First-principles data

Q: What does DFT (r2SCAN) give for the rubidium silver fluoride Rb2AgF5 (#22)?
A: The heat of formation is -2.12 eV atom⁻¹.